| Crystal | System | Theory | Remark | Result |
|---|---|---|---|---|
| layered hexagonal Al0.75Sc0.25N with Hf donors on 6.25% of the cation sublattice and compensating metal-site vacancies on 2.08% of it, flat layers imposed | epitaxially strained to the (0001) plane of the wurtzite phase at 0% biaxial strain, single Al32Sc12Hf3N48 SQS | HSE06 on r²SCAN+rVV10 geometries | this method missed its lab check | calculated band-gap energy (counting any defect levels) 2.72 eV |
| HfSSe(Se-Hf-S)/HfS2 in AbC AbC stacking, HfSSe on top and its atoms listed from the bottom | site letters run upward, cations lowercase and anions uppercase, layers constrained to equal in-plane lattice constants | HSE06 on r²SCAN+rVV10 geometries | not checked against measurements | calculated band-gap energy 1.37 eV |
| antipolar orthorhombic (Pbca) ZrO2 with Sr on 6.25% of the cation sites and compensating vacancies on 3.12% of the O sites | clamped to the polar phase's (001) plane at +2% biaxial strain, in its own lowest orientation, one quasi-random Zr30Sr2O62 cell | HSE06 on r²SCAN+rVV10 geometries | not checked against measurements | calculated band-gap energy (counting any defect levels) 5.35 eV |
| perovskite BaZrO3 with 1 In for Zr and 1 F for O in 8 formula units | lowest arrangement found, stress-free, space group Pm | DD-PBE0 on r²SCAN+rVV10 geometries | not checked against measurements; its symmetry isn't settled | calculated band-gap energy 5.09 eV |
| antipolar orthorhombic (Pbca) HfO2 with Gd on 6.25% of the cation sites and compensating vacancies on 1.56% of the O sites | clamped to the polar phase's (001) plane at +1% biaxial strain, in its own lowest orientation, one quasi-random Hf30Gd2O63 cell | r²SCAN+rVV10 | not checked against measurements; 4f levels left out | calculated band-gap energy (counting any defect levels) 4.44 eV |
| single SiSe sheet adopting the SnS crystal structure | polar initial guess, then relaxed | r²SCAN | not checked against measurements; another form is lower than the polar one | calculated band-gap energy 1.56 eV |
| (Li, Ti)-codoped w-AlN with Li on 2.08% and Ti on 4.17% of cation sites | stress-free, one Al45Ti2LiN48 SQS, most favourable unconstrained ferroelectric reversal path identified in a cell of 48 f.u. | HSE06 on r²SCAN+rVV10 geometries | - | calculated band-gap energy (at the transition state) 3.61 eV |
| Hf0.5Zr0.5O2 in the tetragonal P42/nmc phase with 6.25% strontium and 12.5% niobium substitution on the cation sublattice | stress-free, Hf13Zr13Nb4Sr2O64 SQS supercell, one configuration | r²SCAN+rVV10 | not checked against measurements; the tetragonal cell is distorted, and is tetragonal only on average | calculated band-gap energy (counting any defect levels) 3.69 eV |
| perovskite SrTiO3 with 2 Na substituting for Sr and 1 O vacancy per 8 formula units | lowest-energy config. found, stress σ = 0, s.g. P1 | DD-PBE0 on r²SCAN+rVV10 geometries | not checked against measurements; its symmetry isn't settled | calculated band-gap energy 3.46 eV |
| Y-substituted wurtzite AlN (33.3% cation-site substitution) | (0001) film with ε_xx = ε_yy = -3% in the film plane, one Al32Y16N48 SQS supercell, all dipoles reversed together via the layered hexagonal structure | HSE06 on r²SCAN+rVV10 geometries | - | calculated band-gap energy (at the transition state) 2.61 eV |
| vacancy-compensated Ca-doped Pca2₁ HfO2, Ca on 6.25% of cation sites and vacancies on 3.12% of O sites | in-plane lattice fixed to the polar phase's (111) plane at +2% biaxial strain, most stable orientation of this phase, one Hf30Ca2O62 special quasirandom structure | HSE06 on r²SCAN+rVV10 geometries | not checked against measurements | calculated band-gap energy (counting any defect levels) 5.21 eV |
| polar orthorhombic (Pca21) ZrO2 with Ca on 6.25% of the cation sites and W on 6.25% of the cation sites | stress-free, one quasi-random Zr28Ca2W2O64 cell, uniform polarization reversal with the polar and spacer layers swapping roles | HSE06 on r²SCAN+rVV10 geometries | - | calculated band-gap energy (at the transition state) 4.07 eV |
| vacancy-compensated Pr-doped Pca2₁ HfO2, Pr on 12.5% of cation sites and vacancies on 3.12% of O sites | stress-free, one Hf28Pr4O62 SQS, most favourable unconstrained ferroelectric reversal path identified in a cell of 32 f.u. | HSE06 on r²SCAN+rVV10 geometries | the polar phase is strongly distorted; 4f levels left out | calculated band-gap energy (at the transition state) 5.34 eV |
| (In, Lu)-codoped w-AlN with In on 8.33% and Lu on 8.33% of cation sites | stress-free, one Al40In4Lu4N48 SQS, most favourable unconstrained ferroelectric reversal path identified in a cell of 48 f.u. | HSE06 on r²SCAN+rVV10 geometries | - | calculated band-gap energy (at the transition state) 4.08 eV |
| bilayer MoSSe with the Se–Se interface (S–Mo–Se/Se–Mo–S) and AbA BcB stacking | out-of-plane pressure of 4 GPa, stacking labeled bottom to top, anions in uppercase | optB86b-vdW | not checked against measurements | calculated band-gap energy 1.09 eV |
| monoclinic (P21/c) HfO2 with N on 3.12% of the anion sites and compensating vacancies on 1.56% of the O sites | clamped to the polar phase's (001) plane at -2% biaxial strain, in its own lowest orientation, Hf32O61N2 cell | HSE06 on r²SCAN+rVV10 geometries | not checked against measurements | calculated band-gap energy (counting any defect levels) 4.91 eV |
| tetragonal (P42/nmc) ZrO2:Nd with Nd at a cation-site fraction of 6.25% and compensating V_O at an O-site fraction of 1.56% | in-plane lattice fixed to the polar phase's (111) plane at +2% biaxial strain, most stable orientation of this phase, one Zr30Nd2O63 special quasirandom structure | DFT-LDA | not checked against measurements; the tetragonal cell is distorted, and is tetragonal only on average; 4f levels left out | calculated band-gap energy (counting any defect levels) 3.90 eV |
| CdI2-type ZnBr2 layer stacked antiparallel on HfSe2 in the AbC AcB configuration | site letters run upward, cations lowercase and anions uppercase, layers constrained to equal in-plane lattice constants | HSE06 on r²SCAN+rVV10 geometries | not checked against measurements | calculated band-gap energy 1.25 eV |
| vacancy-compensated Gd-doped Pca2₁ HfO2, Gd on 12.5% of cation sites and vacancies on 3.12% of O sites | in-plane lattice fixed to the polar phase's (001) plane at +2% biaxial strain, most stable orientation of this phase, one Hf28Gd4O62 special quasirandom structure | HSE06 on r²SCAN+rVV10 geometries | not checked against measurements; 4f levels left out | calculated band-gap energy (counting any defect levels) 5.39 eV |
| Ruddlesden–Popper (RP) compound Ba4Hf3O10 | I4/mmm film in (001) orientation, strained +2% along both in-plane directions | HSE06 on r²SCAN+rVV10 geometries | not checked against measurements; functionals give different space groups | calculated band-gap energy 5.00 eV |
| vacancy-compensated Mg-doped Pca2₁ HfO2, Mg on 3.12% of cation sites and vacancies on 1.56% of O sites | Hf31MgO63 SQS (one configuration), (001) film strained biaxially by +2%, collective polarization reversal, anions crossing the cation planes, Pbcm-mediated | HSE06 on r²SCAN+rVV10 geometries | - | calculated band-gap energy (at the transition state) 4.86 eV |
| rocksalt-structured ZnO with 4.17% of its cation sites taken by Na and 4.17% by Ga | stress-free, Zn44Na2Ga2O48 SQS supercell, one configuration | r²SCAN+rVV10 | the same calculation in HSE06 missed its lab check | calculated band-gap energy (counting any defect levels) 1.53 eV |
| nitrogen-deficient layered hexagonal AlN (no buckling allowed) with Be at a cation fraction of 18.8% compensated by vacancies at 6.25% of the nitrogen positions | stress-free, Al39Be9N45 SQS supercell, one configuration | r²SCAN | the same calculation in HSE06 missed its lab check | calculated band-gap energy (counting any defect levels) 1.95 eV |
| bilayer of H-WSTe (S-W-Te from the bottom) on H-WSTe (Te-W-S from the bottom) in AbA CbC stacking | stacking written from the bottom layer up, anion sites capitalized | HSE06 on r²SCAN+rVV10 geometries | not checked against measurements | calculated band-gap energy 0.94 eV |